{"formula": "reconstructed bare m-HfO2 (001) doped with S on O sites (11.4 nm⁻²)", "case": "recoil ejection of Hf from the surface, outward normal recoil of Hf (2 Hf-O, 5 Hf-S surface bonds, depth 1.36 Å below the top atom), cell area 1.06 nm², 0 K", "xc": "PBEsol on r²SCAN geometries", "remark": "not checked against measurements", "E_removal (neutral Hf to infinite separation, unrelaxed) [eV]": 17.85}
{"formula": "clean Si(100)-p(2×2) buckled-dimer surface after addition of 3.4 HBr per nm²", "case": "recoil ejection of H from the surface, PKA: H with 1 H–Si bond to the surface, depth from topmost atom: 0.62 Å, direction: outward normal, cell: 1.18 nm², temperature: 0 K", "xc": "DFT-r2SCAN", "remark": "this method missed its lab check on differences between elements' cohesive energies", "E_removal (neutral H to infinite separation, unrelaxed) [eV]": 3.52}
{"formula": "clean Mo(100)", "case": "recoil ejection of Mo from the surface, θ = 0° kick along the outward normal to the uppermost atom (Mo, 9 Mo-Mo bonds), 0.79 nm² cell, 0 K", "xc": "r²SCAN+rVV10 on r²SCAN geometries", "remark": "the same calculation in r2SCAN missed its lab check on differences between elements' cohesive energies", "E_removal (neutral Mo to infinite separation, unrelaxed) [eV]": 6.76}